Computed values

Yb7Au3 (space group No. 186), zirconium substituting for ytterbium (site 1 of 3), 1 out of 28
functional: GGA-PBEsol
substitution energy: 1.01 eV

V3Mo2Rh (space group No. 123), (101) slab, 11.5 Å thick film
functional: GGA-PBEsol
calculated band gap: 0.00 eV

Cs2NiH4 (space group I4/mmm), (100) surface, 6.1 Å film
functional: MS0
electron affinity: 1.05 eV

Sc2InSe (space group P63/mmc), (11-20) surface, 7.3 Å film
functional: HSE06
calculated band gap: 0.00 eV

Ni2AuIn (space group No. 123)
functional: HSE06
remark: doubtful: the average over energy may be far from the value at the Fermi level itself, and can even change the other way
density of states within about 0.4 eV of the Fermi level: 0.259 states/eV per atom

TaMnPt2 (space group No. 139), (100) slab, 3.9 Å thick film
functional: HSE03
calculated band gap: 0.00 eV

ZrSnTe4 (space group No. 74), (110) slab, 8.4 Å thick film
functional: r2SCAN+SOC
ionization potential: 5.47 eV

Pu2Pt2In (space group No. 127)
functional: r2SCAN+SOC
remark: not the ground state
net moment: 1.96 μB per atom

Na2TiF6 (space group P-31m), neutral F vacancy, 27-atom cell
functional: r2SCAN+D3(BJ)-ATM
calculated widest gap near the Fermi level: 5.252 eV
calculated gap between filled and empty levels: 0.000 eV

Ir2Al3 (space group No. 164), neutral native iridium interstitial, in the aluminum-rich limit, using a cell of 45 atoms
functional: vdW-DF-cx
remark: doubtful: it includes the strain energy of another functional's geometry
defect formation energy: -0.43 eV

Ca2LaSbO6 (space group P21/c), (001) surface, 16.5 Å film
functional: HLE16
remark: doubtful: the cells may differ in a second way, such as a distortion that only some of them made, so their differences needn't come from the stated change
electron affinity: 3.75 eV

TiCoSi (space group No. 129), neutral titanium-on-silicon antisite, 24 atoms/cell
functional: GGA-PBEsol
density of states within about 0.4 eV of the Fermi level: 0.776 states/eV per atom

Li2UBr6 (space group No. 163), 2D sheet, 2L
functional: r2SCAN+D3(BJ)
remark: not the ground state
electron affinity: 5.19 eV

MgNi2P2 (space group No. 139), cobalt substituting for nickel, 1 out of 10
functional: MS-PBEl
remark: doubtful: it includes the strain energy of another functional's geometry
substitution energy: 0.04 eV

Y3RhPd2Sn3 (space group No. 157), germanium substituting for tin, 1 out of 9
functional: r²SCAN
density of states within about 0.4 eV of the Fermi level: 0.343 states/eV per atom

Ni3In (space group Pm-3m), Sb substituting for In, 1 in 8
functional: r²SCAN
remark: doubtful
substitution energy: -0.40 eV